DFT results

* GaAl2N3 (Cmc2_1): DFT-r2SCAN shear modulus (Hill average) 126.2 GPa, Young's modulus (Hill average) 314.6 GPa, Poisson's ratio (Hill average) 0.246, Vickers hardness (empirical estimate) 19.06 GPa, longitudinal speed of sound in a polycrystal 9.365 km/s